DFT results

NbWSe2Te2 (P3m1), -0.5% biaxial strain in the (0001) plane by DFT (r2SCAN) (remark: doubtful: the average over energy may be far from the value at the Fermi level itself, and can even change the other way) → near-Fermi-level density of states (DOS, window half-width ≈ 0.4 eV) 0.451 states/eV per atom
C3H3BrN2O3 (P21/m), +0.5% biaxial strain in the (001) plane by HSE06+D3 → lattice constant a 6.865 angstrom, lattice constant b 6.423 angstrom, c lattice constant 7.032 angstrom, theoretical density 2.182 g/cm^3, average nearest-neighbor distance ⟨d$_{NN}$⟩ 1.270 angstrom, d$_{min}$(N–first shell) 1.221 angstrom